## TaWV2Ge2 (No. 99)
r2SCAN meta-GGA results
mass per unit volume: 11.44 g/cm3
nearest-neighbor distance averaged over all atoms: 2.564 Å
mean interatomic distance between tantalum and its 5 nearest neighbouring atoms: 2.623 Å
mean interatomic distance between tungsten and its 5 nearest neighbouring atoms: 2.623 Å

## Ba2IrZnN (No. 123)
HSE06 hybrid DFT results
c33: 313.8 GPa
c44: 23.46 GPa
Poisson's ratio (Hill): 0.280
longitudinal wave velocity of the polycrystalline aggregate: 3.820 km s⁻¹
transverse acoustic velocity vT in polycrystalline form: 2.111 km s⁻¹
Debye temperature from elastic wave velocities: 238.3 K

## Pb4SiGe3 (No. 156)
r2SCAN meta-GGA results
remark: without LO-TO splitting
highest optical phonon frequency at Γ: 332 1/cm

## LuZr3N4 (No. 221)
r2SCAN meta-GGA results
volume: 12.3 Å³ per atom

## Cd2HgZnSe4 (Pmm2)
OFR2 results
volume: 26.8 Å³ per atom

## CsBr3 (No. 166)
r2SCAN meta-GGA results
volume: 38.2 Å³ per atom

## CrMn2Pt (No. 123)
DFT (PBEsol) results
remark: doubtful; without LO-TO splitting
highest optical phonon frequency at Γ: 277 1/cm

## TaMoPt2Al4 (No. 47)
r2SCAN+SOC results
ΔEf: -0.52 eV atom⁻¹

## TaPtGe (No. 11)
PET-OMat-S (machine-learned potential) results
volume: 16.5 Å³ per atom

## TaNbCuAl3 (No. 160)
DFT (PBEsol) results
remark: without LO-TO splitting
highest optical phonon frequency at Γ: 545 1/cm

## Ba3Fe2S6 (I4/mmm)
PET-OMat-S (machine-learned potential) results
remark: not the ground state
ΔEf: -1.26 eV atom⁻¹

## InSnSb (P63mc)
r2SCAN meta-GGA results
lowest Γ-point phonon frequency excluding acoustic modes (imaginary reported as negative): 46.13 1/cm